Calculated properties

At the r2SCAN+rVV10 level, O_N (site 4 of 6) in TiVW4N6 (space group Pm, #6) (1/12 substitution) shows a substitutional energy of -0.08 eV.

At the GGA-PBEsol level, neutral Fe_Al in Fe2AlGe (space group P4/mmm, #123) (32-atom simulation cell) shows an average DOS within approximately ±0.4 eV of the Fermi level of 0.856 states/eV per atom, a DOS spin polarization near E_F of -0.37 % and a maximum spin magnetic moment on a single atom of 2.293 μ_B.

According to PBEsol+D3(BJ), the (11-20) surface plane of ordered In0.4Al0.6P (space group R3m, #160) (film thickness 4.0 Å) has an E_vac − E_VBM of 5.85 eV.

At the N12 level, TiBr2I (space group Cmcm, #63) (remark: doubtful: it includes the strain energy of another functional's geometry) shows a formation energy of -1.05 eV atom⁻¹.

According to GGA-PBEsol, YCo2Zn (space group R3m, #160) has a volume of 16.3 Å³ per atom.

At the DFT-LDA level, neutral Vac_Se (site 3 of 4) in CdZnSSe (space group R3m, #160) (relative to the pure elements, supercell of 48 atoms) (remark: doubtful: it includes the strain energy of another functional's geometry) shows a formation enthalpy of 2.46 eV.

At the MACE-MPA-0 (machine-learned potential) level, Ga3AlB4N8 (space group P3m1, #156) shows a bulk modulus K of 251 GPa.

At the HISS level, K_Sr (5-fold site) in Sr3Sn2O7 (space group Cmcm, #63) (1/12 substitution) shows a theoretical widest band gap in the vicinity of the Fermi level of 4.204 eV, a theoretical HOMO-LUMO gap of 0.558 eV, a cell spin magnetic moment of 1 μ_B and a maximum spin magnetic moment on a single atom of 0.674 μ_B.